orthorhombic WPt₃ (space group #59); DFT-r2SCAN; states at the Fermi level per eV per atom of its element (W 5d): 1.01; states at the Fermi level per eV per atom of its element (Pt 5d): 0.37
orthorhombic Pt₁₃Cu₃ (space group #38); DFT-r2SCAN; states at the Fermi level per eV per atom of its element (Pt 5d): 1.36; states at the Fermi level per eV per atom of its element (Cu 3d): 0.36
hexagonal Y₂Mg₆Zr (space group #191); DFT-r2SCAN; states at the Fermi level per eV per atom of its element (Y 4d): 1.18; states at the Fermi level per eV per atom of its element (Zr 4d): 1.45
Cu2PdSiTe4 (space group I-42m); r2SCAN+rVV10; states at the Fermi level per eV per atom of its element (Cu 3d): 0.25; states at the Fermi level per eV per atom of its element (Pd 4d): 0.85; states at the Fermi level per eV per atom of its element (Si 3p): 0.099; states at the Fermi level per eV per atom of its element (Te 5s): 0.014; states at the Fermi level per eV per atom of its element (Te 5p): 0.63
orthorhombic La₃Pd₂Zn₂Si₄ (space group #71); DFT-r2SCAN; states at the Fermi level per eV per atom of its element (La 5d): 0.67; states at the Fermi level per eV per atom of its element (La 4f): 0.065; states at the Fermi level per eV per atom of its element (Pd 4d): 0.17; states at the Fermi level per eV per atom of its element (Zn 3d): 0.007; states at the Fermi level per eV per atom of its element (Si 3p): 0.33
orthorhombic Rb₃In₂Bi₃ (space group #63); r2SCAN+rVV10; states at the Fermi level per eV per atom of its element (In 5s): 0.011; states at the Fermi level per eV per atom of its element (In 5p): 0.009; states at the Fermi level per eV per atom of its element (Bi 6s): 0.002; states at the Fermi level per eV per atom of its element (Bi 6p): 0.13
Ba2HfTiSe6 (space group R-3m); r2SCAN+rVV10; states at the Fermi level per eV per atom of its element (Ba 5d): 0.004; states at the Fermi level per eV per atom of its element (Hf 5d): 0.025; states at the Fermi level per eV per atom of its element (Ti 3d): 0.060; states at the Fermi level per eV per atom of its element (Se 4p): 0.047
MgZrAg2 (space group Fm-3m); DFT-r2SCAN; states at the Fermi level per eV per atom of its element (Zr 4d): 1.06; states at the Fermi level per eV per atom of its element (Ag 4d): 0.057